{"compound": "diamond cubic Si", "space_group": "Fd-3m, No. 227", "system": "nearest-neighbor Au_Si–Cr_i pair, charge -1, spin 2, about Cs symmetry, nucleus: Si with 4 Si at 2.31 to 2.36 Å, 4.8 Å from the atom with the most spin, mean of 2 alike", "method": "PBEsol on HSE06 geometries", "remark": "not a gapped ground state in this method; sensitive to the k-mesh; the isotropic part lacks core polarization", "isotropic ²⁹Si hyperfine parameter A_iso [MHz]": -11.2, "²⁹Si anisotropic HFCC A_aniso (A∥ = A_iso + 2A_aniso) [MHz]": -0.64}